First-principles data

Cd2SnSe3 [P-3m1] by DFT (r2SCAN) => volume per atom 24 Å3/atom
monoclinic CdPb4S2Te3 [Cm] by hybrid DFT (HSE06) => calculated band gap 0.9 eV
BaRhBiO6 [P312] by DFT (r2SCAN) => largest atomic spin magnetic moment 1.069 Bohr magnetons
Ta2NbN3 [P-6] by PET-OMat-S (machine-learned potential) => isotropic shear modulus μ (Hill approximation) 174.7 GPa, Young's modulus (Voigt–Reuss–Hill average) 438.6 GPa, elastic modulus C11 501.2 GPa, elastic modulus C12 214.6 GPa, elastic modulus C13 159.6 GPa, elastic modulus C33 622.1 GPa
trigonal Ru2Mo3V4 [P-3m1], at a pressure of 4 GPa by SOGGA => electronic DOS in a window of about ±0.2 eV centered on the Fermi energy 0.682 states/eV per atom
tetragonal Pt2GeSi [P4/nmm] by DFT (PBEsol) => volume per atom 15 Å3/atom
monoclinic Hg4BaSb2 [C2/m] by AM05 (remark: doubtful: it includes the strain energy of another functional's geometry) => formation energy from the elements -0.3 eV per atom
beta-tridymite SiO2 [P63/mmc] by DFT (PBEsol) => calculated band gap 5.4 eV [observed: SiO2 (quartz, P3121): band gap = 9.0 eV (approximate)]
rhombohedral ScSiS3 [R-3] by HSE06+D3 => volume per atom 22 Å3/atom
W2Co3PtNi2 [Pmm2], +0.75% uniaxial strain along [001] by DFT (PBEsol) => calculated band gap 0.0 eV
monoclinic Mo3Ti4 [C2/m] by DFT (PBEsol) => electronic DOS in a window of about ±0.2 eV centered on the Fermi energy 1.309 states/eV per atom
cubic Sn3InNi2 [Pn-3m] by DFT (r2SCAN) => volume per atom 20 Å3/atom
tetragonal ScLaCd6 [P4/mmm] by hybrid DFT (HSE06) => electronic DOS in a window of about ±0.2 eV centered on the Fermi energy 0.312 states/eV per atom
monoclinic Si3Ge4 [C2/m] by DFT (r2SCAN) => calculated min. direct gap 1.205 eV
tetragonal B5PAs2Sb2 [I-4m2] by hybrid DFT (HSE06) => calculated band gap 1.2 eV
orthorhombic Pd4RuFe5 [Cmmm], (100) biaxial strain, ε∥ = -3%, ε⊥ = 0 by DFT (PBEsol) (remark: doubtful) => elastic strain energy 36.26 meV atom⁻¹
BiVCl6 [R-3] by HSEsol => calculated band gap 2.4 eV
tetragonal AlMn2V3 [P4/mmm] by r2SCAN+rVV10 => electronic DOS in a window of about ±0.2 eV centered on the Fermi energy 0.802 states/eV per atom
higher manganese silicide Mn4Si7, +1.6% [001] uniaxial strain by hybrid DFT (HSE06) (remark: doubtful) => directionally averaged hole effective mass (harmonic mean) 1.840 m₀
In4BN4Sb [R3m] by r2SCAN+rVV10 => theoretical density 6.542 g cm⁻³, average distance from each atom to its closest neighbor 2.042 Å, a-axis length 3.301 Å, c 52.27 Å, ⟨dNN⟩ (B site, 4-fold coordination) 1.843 Å
orthorhombic GaInSTe [Ima2] by DFT-LDA (remark: doubtful: it includes the strain energy of another functional's geometry) => formation energy from the elements -0.2 eV per atom
monoclinic NiCo3Fe [P21/m] by DFT (PBEsol) => lowest ω_opt(Γ) (< 0 if imaginary) 163.3 1/cm
Ba2FeNbO6 [P4/mmm], started as P4/mmm by DFT (PBEsol) => electronic DOS in a window of about ±0.2 eV centered on the Fermi energy 0.262 states/eV per atom, electron spin polarization in an energy window around EF -41.28 %, largest atomic spin magnetic moment 3.255 Bohr magnetons
tetragonal NbSbO5 [P4/nmm] by DFT (PBEsol) => compression modulus 104 GPa